Calculated properties

At the DFT-r2SCAN level, CuAuF₄ in P1̄ shows a Bader partial charge averaged over Cu sites of 1.41 e, a Bader partial charge averaged over Au sites of 1.18 e and a Bader partial charge averaged over F sites of -0.65 e.
According to DFT-r2SCAN, Rh₆Zn₅As in Immm has a CIELAB lightness of 78, a CIELAB a* of -2, a colour coordinate b* of 1 and a CIELAB chroma of 2.
At the r2SCAN+rVV10 level, Y₄CBi₂ in I4/mmm shows a mean ε2 over 800–2500 nm (interband only, no Drude term) of 19.
At the DFT-r2SCAN level, Y₄BS₃ in Cmmm shows an EFG V_zz (B) of 0.09 ×10²¹ V/m², an EFG asymmetry parameter η at the B site of 0.41, a magnitude of e²qQ/h at the B site of 0.088 MHz and a maximum boron nuclear quadrupole resonance (NQR) frequency of 0.045 MHz.
According to r2SCAN+rVV10, Hg₂GeTe₄ in I4̄ has a single-crystal elastic constant C11 of 49.5 GPa, a single-crystal elastic constant C12 of 31.4 GPa, a single-crystal elastic constant C13 of 24.3 GPa, a single-crystal elastic constant C33 of 41.7 GPa, a single-crystal elastic constant C44 of 19.8 GPa and a single-crystal elastic constant C66 of 28.7 GPa.
At the DFT-r2SCAN level, RbInP₂O₇ (rubidium indium pyrophosphate) in P2₁/c shows a nearest-neighbour P–O distance of 1.50 Å, a nearest-neighbour In–O distance of 2.11 Å and a nearest-neighbour Rb–O distance of 2.87 Å.
At the DFT-r2SCAN level, La₃Cu₂Zn₃ in Cmcm shows an EFG V_zz (Cu) of 5.66 ×10²¹ V/m², an EFG asymmetry parameter η at the Cu site of 0.07, a magnitude of e²qQ/h at the Cu site of 30.1 MHz and a maximum copper nuclear quadrupole resonance (NQR) frequency of 15.1 MHz.
At the r2SCAN+U level, La₃Cr₂CmV₂O₁₂ in Pmm2 shows an electron effective mass m_n* (density of states) of 2.9 m0, a N_c at 300 K of 1.3e+20 cm^-3, a splitting between the lowest CB and the next like-spin CB of 0.26 eV, an effective mass of holes of 6.7 m0, a m_h* (DOS) of 5.7 m0 and an effective valence band density of states (300 K) of 3.4e+20 cm^-3.